a-In-Ga-O (cation ratio In:Ga = 2:1), In atom (bonded to 5 O; to 6 O without the defect; 2.13 Å from the defect) at an O vacancy (charge 0; the missing O was bonded to 3 In and 1 Ga; nearest metals In at 2.0 Å, In at 2.1 Å, In at 2.1 Å, Ga at 2.3 Å and Ga at 4.0 Å) by DFT-r2SCAN (remark: such values missed their lab check, which had only other elements; a learned potential made the glass; it may ionize in a larger cell) -> ¹¹⁵In quadrupolar coupling constant C_Q -358 MHz, electric field gradient asymmetry parameter 0.30
a-In-Zn-O (cation ratio In:Zn = 2:1), In atom (bonded to 5 O; 3.87 Å from the defect) at two interstitial H from a split H2 (charge 0; as one H on metal and a hydroxyl; the metals nearest to either H are Zn at 1.6 Å, Zn at 1.7 Å, In at 2.6 Å, Zn at 2.6 Å and In at 2.6 Å) by LAK on r2SCAN geometries (remark: such values missed their lab check, which had only other elements; a learned potential made the glass) -> ¹¹⁵In quadrupolar coupling constant C_Q -204 MHz
a-In-Zn-O (cation ratio In:Zn = 5:1), In atom (bonded to 5 O at 2.08 to 2.22 Å) (the lower in coupling of 2 such), quenched structure 5, no defects by r2SCAN with semicore states (remark: such values missed their lab check, which had only other elements; a learned potential made the glass) -> ¹¹⁵In quadrupolar coupling constant C_Q 268 MHz